Computed values

gaseous Pt(MeCp)Me2(NH2), name: amidodimethyl(methylcyclopentadienyl)platinum by ωB97M-V//ωB97X-D3(BJ) → ΔE for cation relaxation from the neutral equilibrium structure -1.15 eV
gaseous SbH(tBu)2, name: bis(tert-butyl)hydridoantimony by ωB97M-V//ωB97X-D3(BJ) → ΔE for cation relaxation from the neutral equilibrium structure -0.47 eV
gaseous ZrCl3(hfac), name: trichloro(hexafluoroacetylacetonato)zirconium by ωB97M-V//ωB97X-D3(BJ) → ΔE for cation relaxation from the neutral equilibrium structure -0.62 eV, anion relaxation energy (E_relaxed − E_neutral geometry) -0.66 eV
gaseous Cr(CO)5(NH3), name: amminepentacarbonylchromium by ωB97M-V//ωB97X-D3(BJ) → ΔE for cation relaxation from the neutral equilibrium structure -0.43 eV, anion total energy change from the neutral's equilibrium geometry to its own (a weakly bound complex of fragments) -0.54 eV
gaseous Te(NEtMe)2, name: bis(ethylmethylamido)tellurium by ωB97M-V//ωB97X-D3(BJ) (remark: the ion is at best metastable) → ΔE for cation relaxation from the neutral equilibrium structure -0.84 eV
gaseous Zr(SiMe3)(OMe)3, name: trimethoxo(trimethylsilyl)zirconium by ωB97M-V//ωB97X-D3(BJ) → ΔE for cation relaxation from the neutral equilibrium structure -0.68 eV
gaseous SiCl3(iPr-amd), name: trichloro(N,N'-diisopropylacetamidinato)silane by ωB97M-V//ωB97X-D3(BJ) → ΔE for cation relaxation from the neutral equilibrium structure -0.37 eV